diamond cubic silicon (space group Fd-3m), substitutional zirconium dopant (Zr_Si), neutral, Zr relaxed off the site, 1e20 defects/cm³ by PBEsol (partly with r2SCAN force constants) + T-matrix and Boltzmann transport (remark: the same calculation in r2SCAN missed its lab check; from a small supercell, whose images affect the defect strongly) -> lattice thermal conductivity at 300 K (free paths limited by boundaries to 20 nm) 9.87 W/(m K), lattice thermal conductivity at 300 K (free paths limited by boundaries to 100 nm) 16.0 W/(m K), lattice thermal conductivity at 300 K (free paths limited by boundaries to 1000 nm) 24.0 W/(m K)
cubic indium oxide, aluminum atom occupying an indium lattice site (Al_In), S6-symmetric In site, charge +2, no free-carrier scattering by HSE06 (partly with r2SCAN force constants) + T-matrix and Boltzmann transport (remark: the same calculation in r2SCAN missed its lab check on dopants that give free carriers; the defect's scattering is probably a little low; rough, as it's largely extrapolated to long waves; rough, as an atom is too loosely held to be harmonic) -> lattice thermal conductivity at 300 K (1e21 defects/cm³) 3.07 W/(m K)
cubic boron arsenide, yttrium atom occupying a boron lattice site (Y_B), neutral, Y relaxed off the site, like an interstitial beside a vacancy, 1e20 defects/cm³ by r2SCAN + T-matrix and Boltzmann transport (remark: this method missed its lab check) -> lattice thermal conductivity at 300 K (free paths limited by boundaries to 20 nm) 15.1 W/(m K), lattice thermal conductivity at 300 K (free paths limited by boundaries to 100 nm) 31.0 W/(m K), lattice thermal conductivity at 300 K (free paths limited by boundaries to 1000 nm) 48.2 W/(m K)
cubic diamond (carbon), substitutional bismuth dopant (Bi_C), charge +1, no free-carrier scattering by r2SCAN + T-matrix and Boltzmann transport (remark: this method missed its lab check on dopants that give free carriers) -> lattice thermal conductivity at 300 K (1e17 defects/cm³) 2310 W/(m K), lattice thermal conductivity at 300 K (1e18 defects/cm³) 2110 W/(m K), lattice thermal conductivity at 300 K (1e19 defects/cm³) 1370 W/(m K), lattice thermal conductivity at 300 K (1e20 defects/cm³) 401 W/(m K)